tetragonal AuCCoLa2 (P4/mmm, tetragonal)
functional: HSE
elastic stiffness c33: 289.5 GPa
elastic stiffness c44: 22.11 GPa
Voigt-Reuss-Hill Poisson ratio ν_VRH: 0.320
longitudinal wave speed c_L in a polycrystal: 4.230 km s⁻¹
S-wave velocity of the polycrystalline material: 2.178 km s⁻¹
Debye temperature from elastic constants: 263.9 K

monoclinic Na2CO3 (soda ash) (P21/m, monoclinic)
functional: r²SCAN
m_e*: 0.62 m_0